Calculated properties

When Al3Se4 [No. 166] (on the lattice of In3Se4) is calculated with r²SCAN, the electronic DOS in a window of about ±0.2 eV centered on the Fermi energy is 0.180 states/eV per atom. We ran GGA-PBEsol on Y4PdO7 [No. 12] (on the lattice of La4PdO7) and found that its ⟨d_NN⟩ is 2.171 angstrom and its average first-shell bond length around the Y site is 2.549 angstrom. We ran GFN1-xTB (tight binding) on WSe2 [No. 187] (at 1.5 GPa) and found that its effective mass of electrons is 0.55 m₀. When Co4Au [No. 87] (no spin) is calculated with HSE, the computed band-gap energy is 0.00 eV. When Sr3In2O5Te [No. 123] is calculated with HSE, the K_0 is 85 GPa. We ran vdW-DF3-opt1 on MoCu [No. 221] and found that its atomic volume is 13.5 A^3/atom. When TaSe5 [No. 63] (at 3 GPa) is calculated with vdW-DF-cx, the electronic DOS in a window of about ±0.4 eV centered on the Fermi energy is 0.359 states/eV per atom. We ran rVV10 on bromoform (CHBr3) [No. 173] (at 3 GPa) and found that its computed smallest valence-to-conduction band gap at the same k-point is 3.135 eV. We ran HSE on Mg2ZrPbO6 [R3] (+1% biaxial strain in the (0001) plane) and found that its atomic volume is 11.8 A^3/atom. We ran r²SCAN on RhNiAl2 [No. 51] and found that its electronic DOS in a window of about ±0.2 eV centered on the Fermi energy is 0.429 states/eV per atom. When Cu3IrAl8 [No. 221] is calculated with r²SCAN, the electronic DOS in a window of about ±0.4 eV centered on the Fermi energy is 0.379 states/eV per atom, the isotropic shear modulus μ (Hill approximation) is 52.96 GPa, the Young's modulus (Voigt–Reuss–Hill average) is 137.4 GPa, the elastic tensor component C11 is 166.5 GPa, the elastic tensor component C12 is 86.46 GPa and the elastic tensor component C44 is 63.90 GPa. When La3Y3Pd8 [No. 146] is calculated with TASK, the electronic DOS in a window of about ±0.4 eV centered on the Fermi energy is 0.478 states/eV per atom.